| Formula | Space group | Method | Remark | Result | experiment |
|---|---|---|---|---|---|
| MgNi4O8 | R-3m, no. 166 | HSE06 hybrid DFT | without scattering by spins, k-mesh untested | lattice thermal conductivity along a at 300 K by the Boltzmann equation in HSE06 41.88 W/(m K); lattice thermal conductivity along b at 300 K by the Boltzmann equation in HSE06 41.88 W/(m K); lattice thermal conductivity along c at 300 K by the Boltzmann equation in HSE06 8.44 W/(m K); mean lattice thermal conductivity with one isotope of each element at 300 K by the Boltzmann equation in HSE06 31.86 W/(m K); lattice thermal conductivity in its best direction at 300 K by the Boltzmann equation in HSE06 41.88 W/(m K) | - |
| CrSnSbO6 | P42nm, no. 102 | HSE06 hybrid DFT | without scattering by spins | lattice thermal conductivity along a at 300 K by the Boltzmann equation in HSE06 32.29 W/(m K); lattice thermal conductivity along b at 300 K by the Boltzmann equation in HSE06 32.29 W/(m K); lattice thermal conductivity along c at 300 K by the Boltzmann equation in HSE06 40.34 W/(m K); mean lattice thermal conductivity with one isotope of each element at 300 K by the Boltzmann equation in HSE06 36.09 W/(m K); lattice thermal conductivity in its best direction at 300 K by the Boltzmann equation in HSE06 40.34 W/(m K) | - |
| ordered Mg0.75Cd0.25S | P-43m, no. 215 | HSE06 hybrid DFT | - | lattice thermal conductivity along a at 300 K by the Boltzmann equation in HSE06 13.22 W/(m K); lattice thermal conductivity along b at 300 K by the Boltzmann equation in HSE06 13.22 W/(m K); lattice thermal conductivity along c at 300 K by the Boltzmann equation in HSE06 13.22 W/(m K); free path beyond which half of the heat is carried at 300 K by the Boltzmann equation in HSE06 95.9 nm; mean lattice thermal conductivity with one isotope of each element at 300 K by the Boltzmann equation in HSE06 13.70 W/(m K); share of the heat-carrying phonons' scattering that is by four-phonon collisions at 300 K by the Boltzmann equation in HSE06 11.0 % | - |
| Ag3SnAs7 | P21/m | HSE06 hybrid DFT | - | lattice thermal conductivity along a at 300 K by the Boltzmann equation in HSE06 2.52 W/(m K); lattice thermal conductivity along b at 300 K by the Boltzmann equation in HSE06 2.26 W/(m K); lattice thermal conductivity along c at 300 K by the Boltzmann equation in HSE06 2.02 W/(m K); free path beyond which half of the heat is carried at 300 K by the Boltzmann equation in HSE06 57.1 nm; mean lattice thermal conductivity with one isotope of each element at 300 K by the Boltzmann equation in HSE06 2.27 W/(m K); share of the heat-carrying phonons' scattering that is by four-phonon collisions at 300 K by the Boltzmann equation in HSE06 9.0 % | - |
| Mg2ZnAs2 | P3m1 | HSE06 hybrid DFT | - | lattice thermal conductivity along a at 300 K by the Boltzmann equation in HSE06 1.99 W/(m K); lattice thermal conductivity along b at 300 K by the Boltzmann equation in HSE06 1.99 W/(m K); lattice thermal conductivity along c at 300 K by the Boltzmann equation in HSE06 1.21 W/(m K); free path beyond which half of the heat is carried at 300 K by the Boltzmann equation in HSE06 7.7 nm; mean lattice thermal conductivity with one isotope of each element at 300 K by the Boltzmann equation in HSE06 1.75 W/(m K); share of the heat-carrying phonons' scattering that is by four-phonon collisions at 300 K by the Boltzmann equation in HSE06 11.9 % | - |
| zinc-blende beryllium polonide | - | HSE06 hybrid DFT | - | lattice thermal conductivity along a at 300 K by the Boltzmann equation in HSE06 57.27 W/(m K); lattice thermal conductivity along b at 300 K by the Boltzmann equation in HSE06 57.27 W/(m K); lattice thermal conductivity along c at 300 K by the Boltzmann equation in HSE06 57.27 W/(m K); free path beyond which half of the heat is carried at 300 K by the Boltzmann equation in HSE06 174.5 nm; mean lattice thermal conductivity with one isotope of each element at 300 K by the Boltzmann equation in HSE06 57.27 W/(m K); share of the heat-carrying phonons' scattering that is by four-phonon collisions at 300 K by the Boltzmann equation in HSE06 13.6 % | - |
| ScInO3 | R-3 | HSE06 hybrid DFT | - | lattice thermal conductivity along a at 300 K by the Boltzmann equation in HSE06 11.07 W/(m K); lattice thermal conductivity along b at 300 K by the Boltzmann equation in HSE06 11.07 W/(m K); lattice thermal conductivity along c at 300 K by the Boltzmann equation in HSE06 10.74 W/(m K); free path beyond which half of the heat is carried at 300 K by the Boltzmann equation in HSE06 91.3 nm; mean lattice thermal conductivity with one isotope of each element at 300 K by the Boltzmann equation in HSE06 10.97 W/(m K); share of the heat-carrying phonons' scattering that is by four-phonon collisions at 300 K by the Boltzmann equation in HSE06 3.9 % | - |
| SrBi2O6 | P-31m | HSE06 hybrid DFT | - | lattice thermal conductivity along a at 300 K by the Boltzmann equation in HSE06 7.70 W/(m K); lattice thermal conductivity along b at 300 K by the Boltzmann equation in HSE06 7.70 W/(m K); lattice thermal conductivity along c at 300 K by the Boltzmann equation in HSE06 3.51 W/(m K); free path beyond which half of the heat is carried at 300 K by the Boltzmann equation in HSE06 44.3 nm; mean lattice thermal conductivity with one isotope of each element at 300 K by the Boltzmann equation in HSE06 6.31 W/(m K); share of the heat-carrying phonons' scattering that is by four-phonon collisions at 300 K by the Boltzmann equation in HSE06 5.4 % | - |
| Ag2CdGeTe4 | I-42m, no. 121 | HSE06 hybrid DFT | - | lattice thermal conductivity along a at 300 K by the Boltzmann equation in HSE06 1.44 W/(m K); lattice thermal conductivity along b at 300 K by the Boltzmann equation in HSE06 1.44 W/(m K); lattice thermal conductivity along c at 300 K by the Boltzmann equation in HSE06 1.13 W/(m K); free path beyond which half of the heat is carried at 300 K by the Boltzmann equation in HSE06 61.7 nm; mean lattice thermal conductivity with one isotope of each element at 300 K by the Boltzmann equation in HSE06 1.35 W/(m K); share of the heat-carrying phonons' scattering that is by four-phonon collisions at 300 K by the Boltzmann equation in HSE06 24.0 % | - |
| copper germanium selenide (Cu2GeSe3) | Cc, no. 9 | HSE06 hybrid DFT | - | lattice thermal conductivity along a at 300 K by the Boltzmann equation in HSE06 2.87 W/(m K); lattice thermal conductivity along b at 300 K by the Boltzmann equation in HSE06 2.92 W/(m K); lattice thermal conductivity along c at 300 K by the Boltzmann equation in HSE06 3.16 W/(m K); free path beyond which half of the heat is carried at 300 K by the Boltzmann equation in HSE06 104.0 nm; mean lattice thermal conductivity with one isotope of each element at 300 K by the Boltzmann equation in HSE06 2.93 W/(m K); share of the heat-carrying phonons' scattering that is by four-phonon collisions at 300 K by the Boltzmann equation in HSE06 13.6 % | Cu2GeSe3 (low-temperature modification): thermal conductivity = 2.4 W/(m K) (sample with excess Se) |
| tetragonal cupric chromite | I41/amd, no. 141 | HSE06 hybrid DFT | without scattering by spins | lattice thermal conductivity along a at 300 K by the Boltzmann equation in HSE06 7.66 W/(m K); lattice thermal conductivity along b at 300 K by the Boltzmann equation in HSE06 7.66 W/(m K); lattice thermal conductivity along c at 300 K by the Boltzmann equation in HSE06 6.05 W/(m K); mean lattice thermal conductivity with one isotope of each element at 300 K by the Boltzmann equation in HSE06 7.16 W/(m K); lattice thermal conductivity in its best direction at 300 K by the Boltzmann equation in HSE06 7.66 W/(m K) | - |
| Ca2Si5N8 | Cc, no. 9 | HSE06 hybrid DFT | - | lattice thermal conductivity along a at 300 K by the Boltzmann equation in HSE06 6.77 W/(m K); lattice thermal conductivity along b at 300 K by the Boltzmann equation in HSE06 4.40 W/(m K); lattice thermal conductivity along c at 300 K by the Boltzmann equation in HSE06 7.15 W/(m K); free path beyond which half of the heat is carried at 300 K by the Boltzmann equation in HSE06 63.2 nm; mean lattice thermal conductivity with one isotope of each element at 300 K by the Boltzmann equation in HSE06 6.10 W/(m K); share of the heat-carrying phonons' scattering that is by four-phonon collisions at 300 K by the Boltzmann equation in HSE06 9.8 % | - |
| perovskite praseodymium orthogallate | - | HSE06 hybrid DFT | - | lattice thermal conductivity along a at 300 K by the Boltzmann equation in HSE06 5.04 W/(m K); lattice thermal conductivity along b at 300 K by the Boltzmann equation in HSE06 6.15 W/(m K); lattice thermal conductivity along c at 300 K by the Boltzmann equation in HSE06 6.53 W/(m K); free path beyond which half of the heat is carried at 300 K by the Boltzmann equation in HSE06 45.7 nm; mean lattice thermal conductivity with one isotope of each element at 300 K by the Boltzmann equation in HSE06 5.94 W/(m K); share of the heat-carrying phonons' scattering that is by four-phonon collisions at 300 K by the Boltzmann equation in HSE06 5.2 % | - |
| LiSrSb | Pnma, no. 62 | HSE06 hybrid DFT | - | lattice thermal conductivity along a at 300 K by the Boltzmann equation in HSE06 3.03 W/(m K); lattice thermal conductivity along b at 300 K by the Boltzmann equation in HSE06 3.97 W/(m K); lattice thermal conductivity along c at 300 K by the Boltzmann equation in HSE06 2.38 W/(m K); free path beyond which half of the heat is carried at 300 K by the Boltzmann equation in HSE06 24.1 nm; mean lattice thermal conductivity with one isotope of each element at 300 K by the Boltzmann equation in HSE06 3.16 W/(m K); share of the heat-carrying phonons' scattering that is by four-phonon collisions at 300 K by the Boltzmann equation in HSE06 19.0 % | - |
| Sc2(CN2)3 | R-3c | HSE06 hybrid DFT | - | lattice thermal conductivity along a at 300 K by the Boltzmann equation in HSE06 4.91 W/(m K); lattice thermal conductivity along b at 300 K by the Boltzmann equation in HSE06 4.91 W/(m K); lattice thermal conductivity along c at 300 K by the Boltzmann equation in HSE06 7.27 W/(m K); free path beyond which half of the heat is carried at 300 K by the Boltzmann equation in HSE06 19.1 nm; mean lattice thermal conductivity with one isotope of each element at 300 K by the Boltzmann equation in HSE06 5.70 W/(m K); share of the heat-carrying phonons' scattering that is by four-phonon collisions at 300 K by the Boltzmann equation in HSE06 36.9 % | - |
| CaLaAlO4 | I4mm | HSE06 hybrid DFT | - | lattice thermal conductivity along a at 300 K by the Boltzmann equation in HSE06 7.20 W/(m K); lattice thermal conductivity along b at 300 K by the Boltzmann equation in HSE06 7.20 W/(m K); lattice thermal conductivity along c at 300 K by the Boltzmann equation in HSE06 4.76 W/(m K); free path beyond which half of the heat is carried at 300 K by the Boltzmann equation in HSE06 20.6 nm; mean lattice thermal conductivity with one isotope of each element at 300 K by the Boltzmann equation in HSE06 6.40 W/(m K); share of the heat-carrying phonons' scattering that is by four-phonon collisions at 300 K by the Boltzmann equation in HSE06 12.7 % | - |
| TmCuO2 | R-3m, no. 166 | HSE06 hybrid DFT | - | lattice thermal conductivity along a at 300 K by the Boltzmann equation in HSE06 22.54 W/(m K); lattice thermal conductivity along b at 300 K by the Boltzmann equation in HSE06 22.54 W/(m K); lattice thermal conductivity along c at 300 K by the Boltzmann equation in HSE06 33.96 W/(m K); free path beyond which half of the heat is carried at 300 K by the Boltzmann equation in HSE06 197.4 nm; mean lattice thermal conductivity with one isotope of each element at 300 K by the Boltzmann equation in HSE06 26.69 W/(m K); share of the heat-carrying phonons' scattering that is by four-phonon collisions at 300 K by the Boltzmann equation in HSE06 9.0 % | - |
| CuNiMnO4 | Imma | HSE06 hybrid DFT | without scattering by spins, k-mesh untested | lattice thermal conductivity along a at 300 K by the Boltzmann equation in HSE06 3.52 W/(m K); lattice thermal conductivity along b at 300 K by the Boltzmann equation in HSE06 8.31 W/(m K); lattice thermal conductivity along c at 300 K by the Boltzmann equation in HSE06 4.82 W/(m K); mean lattice thermal conductivity with one isotope of each element at 300 K by the Boltzmann equation in HSE06 5.58 W/(m K); lattice thermal conductivity in its best direction at 300 K by the Boltzmann equation in HSE06 8.31 W/(m K) | - |
| K2HgO2 | I4/mmm | HSE06 hybrid DFT | - | lattice thermal conductivity along a at 300 K by the Boltzmann equation in HSE06 2.06 W/(m K); lattice thermal conductivity along b at 300 K by the Boltzmann equation in HSE06 2.06 W/(m K); lattice thermal conductivity along c at 300 K by the Boltzmann equation in HSE06 3.17 W/(m K); free path beyond which half of the heat is carried at 300 K by the Boltzmann equation in HSE06 26.3 nm; mean lattice thermal conductivity with one isotope of each element at 300 K by the Boltzmann equation in HSE06 2.44 W/(m K); share of the heat-carrying phonons' scattering that is by four-phonon collisions at 300 K by the Boltzmann equation in HSE06 17.5 % | - |
| Ba2NdSbO6 | R-3, no. 148 | HSE06 hybrid DFT | - | lattice thermal conductivity along a at 300 K by the Boltzmann equation in HSE06 1.30 W/(m K); lattice thermal conductivity along b at 300 K by the Boltzmann equation in HSE06 1.30 W/(m K); lattice thermal conductivity along c at 300 K by the Boltzmann equation in HSE06 1.40 W/(m K); free path beyond which half of the heat is carried at 300 K by the Boltzmann equation in HSE06 1.5 nm; mean lattice thermal conductivity with one isotope of each element at 300 K by the Boltzmann equation in HSE06 1.33 W/(m K); share of the heat-carrying phonons' scattering that is by four-phonon collisions at 300 K by the Boltzmann equation in HSE06 26.6 % | - |
| aluminium antimonide (AlSb) | - | HSE06 hybrid DFT | - | lattice thermal conductivity along a at 300 K by the Boltzmann equation in HSE06 60.56 W/(m K); lattice thermal conductivity along b at 300 K by the Boltzmann equation in HSE06 60.56 W/(m K); lattice thermal conductivity along c at 300 K by the Boltzmann equation in HSE06 60.56 W/(m K); free path beyond which half of the heat is carried at 300 K by the Boltzmann equation in HSE06 339.1 nm; mean lattice thermal conductivity with one isotope of each element at 300 K by the Boltzmann equation in HSE06 63.81 W/(m K); share of the heat-carrying phonons' scattering that is by four-phonon collisions at 300 K by the Boltzmann equation in HSE06 22.8 % | thermal conductivity = 60 W/(m K) (298 K, undoped), thermal conductivity = 57 W/(m K) (zincblende, 298 K) |
| BaPbTeO6 | P312, no. 149 | HSE06 hybrid DFT | - | lattice thermal conductivity along a at 300 K by the Boltzmann equation in HSE06 5.11 W/(m K); lattice thermal conductivity along b at 300 K by the Boltzmann equation in HSE06 5.11 W/(m K); lattice thermal conductivity along c at 300 K by the Boltzmann equation in HSE06 2.84 W/(m K); free path beyond which half of the heat is carried at 300 K by the Boltzmann equation in HSE06 30.6 nm; mean lattice thermal conductivity with one isotope of each element at 300 K by the Boltzmann equation in HSE06 4.38 W/(m K); share of the heat-carrying phonons' scattering that is by four-phonon collisions at 300 K by the Boltzmann equation in HSE06 8.3 % | - |
| lithiowodginite (LiTa3O8) | - | HSE06 hybrid DFT | - | lattice thermal conductivity along a at 300 K by the Boltzmann equation in HSE06 2.47 W/(m K); lattice thermal conductivity along b at 300 K by the Boltzmann equation in HSE06 2.45 W/(m K); lattice thermal conductivity along c at 300 K by the Boltzmann equation in HSE06 3.35 W/(m K); free path beyond which half of the heat is carried at 300 K by the Boltzmann equation in HSE06 16.8 nm; mean lattice thermal conductivity with one isotope of each element at 300 K by the Boltzmann equation in HSE06 2.76 W/(m K); share of the heat-carrying phonons' scattering that is by four-phonon collisions at 300 K by the Boltzmann equation in HSE06 11.4 % | - |
| CdAl4As4Se | R3m, no. 160 | HSE06 hybrid DFT | - | lattice thermal conductivity along a at 300 K by the Boltzmann equation in HSE06 21.79 W/(m K); lattice thermal conductivity along b at 300 K by the Boltzmann equation in HSE06 21.79 W/(m K); lattice thermal conductivity along c at 300 K by the Boltzmann equation in HSE06 5.84 W/(m K); free path beyond which half of the heat is carried at 300 K by the Boltzmann equation in HSE06 78.7 nm; mean lattice thermal conductivity with one isotope of each element at 300 K by the Boltzmann equation in HSE06 16.62 W/(m K); share of the heat-carrying phonons' scattering that is by four-phonon collisions at 300 K by the Boltzmann equation in HSE06 14.7 % | - |
| VOF | Pmn21 | HSE06 hybrid DFT | without scattering by spins | lattice thermal conductivity along a at 300 K by the Boltzmann equation in HSE06 14.55 W/(m K); lattice thermal conductivity along b at 300 K by the Boltzmann equation in HSE06 9.92 W/(m K); lattice thermal conductivity along c at 300 K by the Boltzmann equation in HSE06 8.96 W/(m K); mean lattice thermal conductivity with one isotope of each element at 300 K by the Boltzmann equation in HSE06 11.16 W/(m K); lattice thermal conductivity in its best direction at 300 K by the Boltzmann equation in HSE06 14.55 W/(m K) | - |
| Al2GeSe | I-42d, no. 122 | HSE06 hybrid DFT | - | lattice thermal conductivity along a at 300 K by the Boltzmann equation in HSE06 22.62 W/(m K); lattice thermal conductivity along b at 300 K by the Boltzmann equation in HSE06 22.62 W/(m K); lattice thermal conductivity along c at 300 K by the Boltzmann equation in HSE06 21.21 W/(m K); free path beyond which half of the heat is carried at 300 K by the Boltzmann equation in HSE06 243.9 nm; mean lattice thermal conductivity with one isotope of each element at 300 K by the Boltzmann equation in HSE06 23.47 W/(m K); share of the heat-carrying phonons' scattering that is by four-phonon collisions at 300 K by the Boltzmann equation in HSE06 9.4 % | - |
| HgInPSe | R3m, no. 160 | HSE06 hybrid DFT | - | lattice thermal conductivity along a at 300 K by the Boltzmann equation in HSE06 3.42 W/(m K); lattice thermal conductivity along b at 300 K by the Boltzmann equation in HSE06 3.42 W/(m K); lattice thermal conductivity along c at 300 K by the Boltzmann equation in HSE06 2.04 W/(m K); free path beyond which half of the heat is carried at 300 K by the Boltzmann equation in HSE06 21.3 nm; mean lattice thermal conductivity with one isotope of each element at 300 K by the Boltzmann equation in HSE06 2.97 W/(m K); share of the heat-carrying phonons' scattering that is by four-phonon collisions at 300 K by the Boltzmann equation in HSE06 29.3 % | - |
| Bi2TiO5 | Cmc21, no. 36 | HSE06 hybrid DFT | - | lattice thermal conductivity along a at 300 K by the Boltzmann equation in HSE06 1.16 W/(m K); lattice thermal conductivity along b at 300 K by the Boltzmann equation in HSE06 1.32 W/(m K); lattice thermal conductivity along c at 300 K by the Boltzmann equation in HSE06 1.88 W/(m K); free path beyond which half of the heat is carried at 300 K by the Boltzmann equation in HSE06 4.3 nm; mean lattice thermal conductivity with one isotope of each element at 300 K by the Boltzmann equation in HSE06 1.45 W/(m K); share of the heat-carrying phonons' scattering that is by four-phonon collisions at 300 K by the Boltzmann equation in HSE06 22.6 % | - |
| MgHgCd2Se4 | I-42m | HSE06 hybrid DFT | - | lattice thermal conductivity along a at 300 K by the Boltzmann equation in HSE06 2.52 W/(m K); lattice thermal conductivity along b at 300 K by the Boltzmann equation in HSE06 2.52 W/(m K); lattice thermal conductivity along c at 300 K by the Boltzmann equation in HSE06 2.40 W/(m K); free path beyond which half of the heat is carried at 300 K by the Boltzmann equation in HSE06 136.4 nm; mean lattice thermal conductivity with one isotope of each element at 300 K by the Boltzmann equation in HSE06 2.50 W/(m K); share of the heat-carrying phonons' scattering that is by four-phonon collisions at 300 K by the Boltzmann equation in HSE06 25.1 % | - |
| CuSnF6 | P-1, no. 2 | HSE06 hybrid DFT | without scattering by spins | lattice thermal conductivity along a at 300 K by the Boltzmann equation in HSE06 3.11 W/(m K); lattice thermal conductivity along b at 300 K by the Boltzmann equation in HSE06 2.44 W/(m K); lattice thermal conductivity along c at 300 K by the Boltzmann equation in HSE06 3.88 W/(m K); mean lattice thermal conductivity with one isotope of each element at 300 K by the Boltzmann equation in HSE06 2.97 W/(m K); lattice thermal conductivity in its best direction at 300 K by the Boltzmann equation in HSE06 3.88 W/(m K) | - |
| CaPtO3 | Cmcm | HSE06 hybrid DFT | - | lattice thermal conductivity along a at 300 K by the Boltzmann equation in HSE06 47.44 W/(m K); lattice thermal conductivity along b at 300 K by the Boltzmann equation in HSE06 11.50 W/(m K); lattice thermal conductivity along c at 300 K by the Boltzmann equation in HSE06 22.58 W/(m K); free path beyond which half of the heat is carried at 300 K by the Boltzmann equation in HSE06 47.7 nm; mean lattice thermal conductivity with one isotope of each element at 300 K by the Boltzmann equation in HSE06 27.58 W/(m K); share of the heat-carrying phonons' scattering that is by four-phonon collisions at 300 K by the Boltzmann equation in HSE06 4.9 % | - |
| scandium orthoaluminate (ScAlO3) | R-3, no. 148 | HSE06 hybrid DFT | - | lattice thermal conductivity along a at 300 K by the Boltzmann equation in HSE06 15.28 W/(m K); lattice thermal conductivity along b at 300 K by the Boltzmann equation in HSE06 15.28 W/(m K); lattice thermal conductivity along c at 300 K by the Boltzmann equation in HSE06 15.55 W/(m K); free path beyond which half of the heat is carried at 300 K by the Boltzmann equation in HSE06 45.0 nm; mean lattice thermal conductivity with one isotope of each element at 300 K by the Boltzmann equation in HSE06 15.38 W/(m K); share of the heat-carrying phonons' scattering that is by four-phonon collisions at 300 K by the Boltzmann equation in HSE06 3.0 % | - |